DFT results

r2SCAN meta-GGA gives Mg3STe2 (space group Imm2) a mean electron mass of 0.23 electron masses. HSE06 hybrid DFT gives BaNi2Cd (space group R-3m) (in the BaRh2Cd lattice) (remark: without LO-TO splitting) a top optical phonon of 161 cm⁻¹. HSE06 hybrid DFT predicts that TiTaW6 (space group Amm2) has a bulk modulus of 282 GPa. DFT-LDA gives CaMgSeS (space group Amm2) an energy of formation of -1.73 eV per atom. r²SCAN+D3(BJ)+SOC predicts that SrRuHgH6 (space group R3m) has a volume of 11.1 Å³ per atom. optPBE-vdW gives BaRuF6 (space group R-3m) a volume of 15.0 Å³ per atom. r2SCAN meta-GGA gives ordered CuSn0.5Si0.5O3 (space group Pmm2) (+0.75% shear, axes [100] and [010]) (remark: not the ground state; doubtful: it relaxed to a cell whose proportions differ from the given one's by over 8%; without LO-TO splitting) a top optical phonon of 960 cm⁻¹. GGA-PBEsol predicts that CdZn2SSe2 (space group Cm) has a hole mass (harmonic mean over directions) of 0.243 m_e, a shear modulus (Hill average) of 24.65 GPa, a Young's modulus (Hill average) of 65.52 GPa, a Poisson's ratio (Hill average) of 0.329 and a longitudinal speed of sound in a polycrystal of 4.302 km/s. r²SCAN+D3(BJ) predicts that VClBr3 (space group Pmn2_1) (pressurized to 4 GPa) (remark: without LO-TO splitting) has a top optical phonon of 482 cm⁻¹. GGA-PBEsol predicts that In2AlAsSb2 (space group P3m1) (+2% (0001) biaxial strain, out-of-plane dimension fixed) has a lowest optical phonon at the zone centre (negative if imaginary) of 24.82 cm⁻¹. HSEsol gives Ge2SnS2Se (space group P3m1) a computed band gap of 0.44 eV. GGA-PBEsol gives ordered Hf0.5Zr0.5Mo2 (space group F-43m) (in the HfZrCo4 lattice) (remark: without LO-TO splitting) a top optical phonon of 554 cm⁻¹. PET-OMAD-S (machine-learned potential) gives MgPtSn (space group F-43m) (remark: without LO-TO splitting) a top optical phonon of 240 cm⁻¹. DFT-LDA gives TaCu2In (space group Fm-3m) a density of states within about 0.2 eV of the Fermi level of 0.511 states/eV per atom and a mean Fermi velocity of 3.454 10⁵ m/s. GGA-PBEsol gives Zr3TaV4Ge4 (space group I4mm) a computed band gap of 0.00 eV. r2SCAN meta-GGA predicts that Y2ScAg (space group P4mm) has a resistivity times mean free path, ρλ (in the basal plane) of 10.87 10⁻¹⁶ Ω m² and a resistivity times mean free path, ρλ (along c) of 28.50 10⁻¹⁶ Ω m².